Q: What does r2SCAN give for SrScIn2 (Pmma)?
A: The L* (CIELAB colour) is 79, the colour parameter a* is -2, the CIE 1976 b* coordinate is 3 and the C* is 4.

Task: estimate the r2SCAN result for IrRhGe2 (Pmn21, no. 31).
Answer: L* (CIELAB colour) 74, colour parameter a* 0.00, CIE 1976 b* coordinate -1 and C* 1

Task: estimate the r2SCAN result for ScMg2Ag3 (P4/mmm).
Answer: L* (CIELAB colour) 82, colour parameter a* 2, CIE 1976 b* coordinate 9 and C* 10

Task: estimate the r2SCAN result for VFePd2 (P4/mmm).
Answer: L* (CIELAB colour) 84, colour parameter a* -1, CIE 1976 b* coordinate 1 and C* 1

Task: estimate the r2SCAN result for Zn3Ru2Y3 (Cmcm, no. 63).
Answer: L* (CIELAB colour) 81, colour parameter a* -1, CIE 1976 b* coordinate 1 and C* 1

Task: estimate the r²SCAN+rVV10 result for vanadium(IV) sulfide (VS2) (P63mc, no. 186).
Answer: L* (CIELAB colour) 72, colour parameter a* -3, CIE 1976 b* coordinate 15 and C* 15

Q: What does r2SCAN give for Zr2ScN3 (Immm, no. 71)?
A: The L* (CIELAB colour) is 93, the colour parameter a* is -16, the CIE 1976 b* coordinate is 64 and the C* is 66.

Task: estimate the r2SCAN result for CoMnSb (P4/nmm, no. 129).
Answer: L* (CIELAB colour) 72, colour parameter a* 3, CIE 1976 b* coordinate 0.00 and C* 3

Q: What does r2SCAN give for Zn2Ni9Co (P4/mmm, no. 123)?
A: The L* (CIELAB colour) is 86, the colour parameter a* is 0.00, the CIE 1976 b* coordinate is 4 and the C* is 4.

Task: estimate the r2SCAN result for MoTiN2 (P4/mmm, no. 123).
Answer: L* (CIELAB colour) 89, colour parameter a* -2, CIE 1976 b* coordinate 8 and C* 9

Q: What does r2SCAN give for Rh2AuAl8 (C2/m)?
A: The L* (CIELAB colour) is 78, the colour parameter a* is 0.00, the CIE 1976 b* coordinate is -2 and the C* is 2.

Task: estimate the r2SCAN result for In3ZnNb12 (Pmmm, no. 47).
Answer: L* (CIELAB colour) 81, colour parameter a* 4, CIE 1976 b* coordinate 1 and C* 4